DFT results

single-atom Ir on H-saturated diamond(111) (one H per top-layer C)
functional: rev-vdW-DF2
remark: the same calculation in r2SCAN+rVV10 missed its lab check on barriers; it has partly or wholly broken a bond of the surface
hopping diffusion barrier in the easiest direction: 1.132 eV

a single Ir adatom on Pd(111)
functional: GGA-PBEsol
remark: the same calculation in r2SCAN+rVV10 missed its lab check on barriers
hopping diffusion barrier in the easiest direction: 0.111 eV

isolated Ag adatom on Ta(110) under 1.5% biaxial compressive strain
functional: RPBE
remark: not checked against measurements
hopping diffusion barrier in the easiest direction: 0.228 eV

a single H adatom on W(211)
functional: r2SCAN+rVV10
remark: this method missed its lab check on barriers; the slab's magnetism may be an artefact
hopping diffusion barrier in the easiest direction: 0.743 eV
hopping diffusion barrier in the second easiest direction: 0.859 eV

a single Hf adatom on Si(100)-(2×1), with one Cl on each dimer atom
functional: GGA-PBEsol
remark: the same calculation in r2SCAN+rVV10 missed its lab check on barriers; the adatom is metastable, as it's lower once it enters or rearranges the surface; it may sink or react before it hops; it lies within the top layers, so is no ordinary adatom; probably depends on the cell's size
hopping diffusion barrier in the easiest direction: 0.579 eV

a single Au adatom on Cu(111) under 1.5% of biaxial compression
functional: RPBE
remark: not checked against measurements
hopping diffusion barrier in the easiest direction: 0.053 eV

homoepitaxial Ti adatom on Ti(0001) under 3% biaxial compressive strain
functional: r2SCAN+rVV10
remark: not checked against measurements; the clean slab's structure differs between functionals
hopping diffusion barrier in the easiest direction: 0.233 eV

isolated Pb atom adsorbed on the clean α-Al₂O₃(0001) surface
functional: rev-vdW-DF2
remark: the same calculation in r2SCAN+rVV10 missed its lab check on barriers
hopping diffusion barrier in the easiest direction: 0.271 eV